Computed values

According to HSE06, CsRbCa2P2 (space group P4mm) has an E$_{f}$ of -0.9 eV/atom. At the HSE06 level, TiMo3C2N2 (space group I4/mmm) (remark: doubtful: it includes the strain energy of another functional's geometry) shows an E$_{f}$ of -0.3 eV/atom.